Simulation summary

Crystal & Symmetry & System & Method & Remark & Result \\
\hline
ZnCd3O4 & Pm-3m & - & LDA & doubtful: it includes the strain energy of another functional's geometry & E_form -1.20 eV atom⁻¹ \\
Ag3Sb & P-6m2 & -2% biaxial strain in the (0001) plane & LAK & doubtful & DOS near EF (about ±0.2 eV) 0.290 states/eV per atom; avg. Fermi velocity vF 10.92 10⁵ m/s \\